First-principles data

formula & system & method & remark & result \\
\hline
ZrO$_2$:Sr (3.12 cat%) in the monoclinic P21/c phase with compensating V_O on 1.56% of sites & zero stress, one Zr$_{31}$SrO$_{63}$ special quasirandom structure (SQS) & HSE06 on r2SCAN+rVV10 geometries & not checked against measurements & top of the occupied states relative to that of the polar Pca2_1 phase, anion-aligned 0.01 eV; ΔE$_C$ relative to the polar Pca21 phase (aligned at the anions) 0.13 eV \\
alpha-alumina & C$_{Al}$–Hf$_{Al}$ complex, charge +2, C3 symmetry, local vibrational mode: the 2nd highest of 2, mostly of atoms other than the defect's C & HSE06 at r2SCAN's lattice & its lab check passed, but had no case like this & harmonic wavenumber ν̃ 1079 cm-1 \\
non-crystalline SiCN hydrogenated to 39 at.% H (cell formula Si$_{36}$N$_{22}$C$_{28}$H$_{54}$) & reaction Si-N + HBr → Si-Br + H-N of one molecule with one Si-N bond, at one 1.77 Å bond picked for a low transition state, with the attacked Si bonded to 1 H, 1 N and 2 C, and the leaving N to 1 H and 2 Si at angles of 114° and 121° to the bond, in the product & r2SCAN+rVV10 & the glass is a bond-switching model & d(Si–N) between the attacked and leaving atoms 4.08 Å; r(Si_attacked–Br_molecule) 2.31 Å; separation between the incoming molecule's Br and the transferred H 2.76 Å; N···H distance (leaving atom to transferred atom) 1.02 Å \\
SiN:H (amorphous, H content 20 at.%, model Si$_{44}$N$_{62}$H$_{26}$) & reaction Si-H + HBr → Si-Br + H2 of one molecule with one Si-H bond, scissile bond 1.48 Å, one site picked for low product energy, Si reaction center bound to 1 H and 3 N, departing H bound to 1 Si & PBE0-D3(BJ) on r2SCAN+rVV10 geometries & not checked against measurements; the glass is a bond-switching model & ΔE(free molecule + empty glass → pre-reaction complex) -0.79 eV \\